DFT results

Within HSE06, iron at the germanium position in β-Ge<sub>3</sub>N<sub>4</sub> (1/18 substitution) is found to have a substitution energy E<sub>sub</sub> of 2.23 eV.
Within r2SCAN, bismuth at the germanium position (site 2 of 3) in Ge<sub>2</sub>Si (C222<sub>1</sub>) (1/32 substitution) is found to have a substitution energy E<sub>sub</sub> of 1.43 eV.
Selenium at the sulfur position (next to 2 Au) in AuLaS<sub>2</sub> (Pc) (1/16 substitution) was studied in vdW-DF (remark: doubtful: it includes the strain energy of another functional's geometry), where its substitution energy E<sub>sub</sub> equals 0.56 eV.
Gallium at the zinc position in InZnAuSc (F-43m) (1/8 substitution) was studied in HSE06 (remark: doubtful: it includes the strain energy of another functional's geometry), where its substitution energy E<sub>sub</sub> equals 0.23 eV.
Within r2SCAN+SOC, bromine at the sulfur position in Bi<sub>2</sub>Rh<sub>3</sub>S<sub>2</sub> (I2<sub>1</sub>3) (1/8 substitution) (remark: doubtful: it includes the strain energy of another functional's geometry) is found to have a substitution energy E<sub>sub</sub> of 0.53 eV.
Within PBEsol, iron at the rhodium position (next to 7 Mg, 6 Rh and 1 V) in Rh<sub>4</sub>VMg<sub>3</sub> (R-3m) (1/16 substitution) is found to have a substitution energy E<sub>sub</sub> of 1.63 eV.
Germanium at the selenium position (site 2 of 2) in NbSe<sub>2</sub> (P6<sub>3</sub>/mmc) (1/32 substitution) was studied in rVV10 (remark: doubtful), where its substitution energy E<sub>sub</sub> equals 2.33 eV.
Te substituting for P in rock-salt InP (Fm-3m) (1 in 27) was studied in PBEsol, where its substitution energy E<sub>sub</sub> equals -0.24 eV.
Within HSE06, aluminum at the gallium position in GaPtRh<sub>2</sub>Sc<sub>4</sub> (R-3m) (1/4 substitution) is found to have a substitution energy E<sub>sub</sub> of 0.34 eV.
Tellurium at the germanium position (site 2 of 3) in CaGeO<sub>3</sub> wollastonite (P-1) (1/6 substitution) was studied in MACE-MPA-0 (machine-learned potential), where its substitution energy E<sub>sub</sub> equals 2.51 eV.
Tellurium at the phosphorus position in Au<sub>2</sub>Ba<sub>4</sub>AsP (P2/m) (1/4 substitution) was studied in PET-OMat-S (machine-learned potential), where its substitution energy E<sub>sub</sub> equals -1.41 eV.
Boron at the germanium position in NiZrGe half-Heusler (1/8 substitution) was studied in r2SCAN, where its substitution energy E<sub>sub</sub> equals 3.04 eV.